First-principles data

## BaSr2O (space group Fd-3m, cubic), Hf_Sr, 1 of 16 replaced
r2SCAN results
remark: doubtful: the cells may be in different spin or electronic states, so their differences needn't come from the stated change
substitution energy E_sub: -0.38 eV

## Ca2RhPdN (space group P4/mmm, tetragonal), Pd_Ca (q = 0), 40-atom host supercell
r2SCAN+SOC results
average DOS within approximately ±0.4 eV of the Fermi level: 0.417 states/eV per atom

## V2CdBr6 (space group C2/m, monoclinic)
MGGAC results
maximum local spin moment: 2.702 Bohr magnetons

## Hf4C2AsTe(11-20) (space group P-6m2, hexagonal), t_film = 3.4 Å
rev-vdW-DF2 results
calculated band gap E_g: 0.00 eV

## La4RuIr (space group Cmmm, orthorhombic)
r2SCAN+SOC results
average volume per atom: 32.9 Å³ per atom

## CrSbSe(001) (space group P213, cubic), t_film = 6.3 Å
r2SCAN results
maximum local spin moment: 3.299 Bohr magnetons

## CaY6Se8 (space group Fm-3m, cubic), S_Se (5-fold site), dopant: S, 6.25%
LDA results
remark: doubtful
average DOS within approximately ±0.4 eV of the Fermi level: 0.336 states/eV per atom

## TiTaNb2N4 (space group P4mm, tetragonal), V_Ti (q = 0), 32-atom host supercell
v2-sregTM results
average DOS within approximately ±0.4 eV of the Fermi level: 0.384 states/eV per atom

## Sn4Ge4SeSTe6 (space group P-1, triclinic)
N12 results
remark: doubtful: the cell and its end members may not have kept one structure
mixing enthalpy with respect to C2/m Sn2Ge2SeTe3 and C2/m Sn2Ge2STe3: 0.205 meV/atom

## VRhAs(100) (space group Pnma, orthorhombic), t_film = 6.0 Å
PBEsol results
magnetic moment: 0.00 μB/atom

## MgTi2CrIr2Al2 (space group P-4m2), Au substituting for Ir (14-fold site), 1 in 8
r2SCAN results
maximum local spin moment: 3.130 Bohr magnetons

## Y3Pt12Ga (space group P4/mmm, tetragonal), Pt_i (q = 0), pure-element reservoirs, 32-atom supercell
PET-OMat-S (machine-learned potential) results
defect formation enthalpy ΔH_f: 3.28 eV

## InAuSb2(11-20) (space group P3m1, trigonal), t_film = 6.4 Å
r2SCAN results
ionization potential: 4.79 eV

## Co3Pt5 (space group P4/mmm, tetragonal), Pd_Pt (site 3 of 3), dopant: Pd, 5%
r2SCAN+rVV10 results
average DOS within approximately ±0.4 eV of the Fermi level: 0.783 states/eV per atom
spin polarisation near the Fermi level: -50.92 %
net magnetic moment of the simulation cell (spin only): 31.63 Bohr magnetons
maximum local spin moment: 2.235 Bohr magnetons

## Zr4CoPt (space group I422, tetragonal)
PBEsol results
single-crystal elastic constant C33: 193.1 GPa
single-crystal elastic constant C44: 28.27 GPa
Poisson's ratio (Hill): 0.407
longitudinal sound speed in the polycrystalline material: 4.421 km s⁻¹
aggregate shear-wave velocity V_S: 1.754 km s⁻¹
elastic Debye temperature θ_D: 222.8 K

## CaCrO3(001) (space group Pnma, orthorhombic), t_film = 10.5 Å
vdW-DF-C09 results
remark: not the ground state
average DOS within approximately ±0.2 eV of the Fermi level: 0.598 states/eV per atom
spin polarisation near the Fermi level: 99.97 %
maximum local spin moment: 2.083 Bohr magnetons

## SiN2 (space group Pa-3), B substituting for N, 1 in 16
HSE06 results
a-axis length: 4.460 angstrom
d_avg (doped site to nearest atom): 1.423 angstrom
lattice volume change on a per-atom basis: 2.778 %

## La6Al2O (space group Fm-3m), neutral La-on-Al antisite, 36-atom cell
r2SCAN+SOC results
average DOS within approximately ±0.4 eV of the Fermi level: 1.090 states/eV per atom

## AgNiS2(11-20) (space group P63/mmc, hexagonal), t_film = 6.6 Å
MACE-MPA-0 (machine-learned potential) results
surface energy per unit area: 0.43 J/m2

## MgNi4P2 (space group R-3m, rhombohedral)
HSE06 results
calculated band gap E_g: 0.00 eV

## Y3Au2Al7 (space group R-3m, rhombohedral)
MACE-MPA-0 (machine-learned potential) results
bulk modulus B: 89 GPa

## Ag2In2Sn(100) (space group P4/mbm, tetragonal), t_film = 16.4 Å
OFR2 results
remark: doubtful: it includes the strain energy of another functional's geometry
surface energy per unit area: 0.53 J/m2

## Cs2MgZnTl2F8 (space group Amm2)
HSE06 results
mean nearest-neighbour (NN) distance of zinc for a coordination number of 6: 2.076 angstrom

## Lu2Ni2In, (100) film, ~7 Å thick, outermost Lu replaced by Sc
r2SCAN results
average DOS within approximately ±0.2 eV of the Fermi level: 0.615 states/eV per atom